First-principles data

low-cristobalite SiO₂ (101) facet terminated by single silanols at 4.9/nm², C atom (in C6H18HfN3; bonded to 3 H and C; one of 2 alike) of the adsorbed product of the step O-Hf(NEtMe)3* + NH3 → O-Hf(NH2)(NEtMe)2* + HNEtMe (earlier: Hf(NEtMe)4 binds at O-H and loses NEtMe as HNEtMe), at a coverage of 0.61/nm² by HSE06 ΔSCF on r²SCAN+rVV10 geometries (remark: not checked against measurements; the product may have lower forms) => C 1s binding energy shift relative to C bonded to 3 H and one C in gas-phase Hf(NEtMe)4 -0.34 eV